Computed values

crystal	space group	system	theory	specific surface energy [J/m²]
B2 Co2 Nd1(001)	I4/mmm	terminated by a half layer of Nd over B	r²SCAN	1.82
ZrCoP	Pnma	(100) surface, ending in P over Co	r²SCAN	2.39
clinopyroxene CaZnGe2O6(010)	C2/c	terminated by 2 O over Ca	r²SCAN	0.84
Hg2Cd2ZnSe5	I-4m2	(100) surface, ending in Hg2Cd2ZnSe5 over Hg2Cd2ZnSe5	r2SCAN+rVV10	0.40
IrO3 (iridium trioxide)	P6322	(10-11) slab, terminated by a half layer of O over O, O and Ir	r²SCAN	1.20
Al4CO4 (aluminum tetraoxycarbide)	Cmc21	(010) slab, terminated by O (out of CO) over C (out of CO) and 2 Al	r²SCAN	1.47
pentahydroborite (CaB2O(OH)6·2H2O)	-	(011) slab, terminated by H over H	r2SCAN+rVV10	0.39
SrCu2Ge2	I4/mmm	(101) surface, ending in half a plane of Sr over Cu	r²SCAN	1.04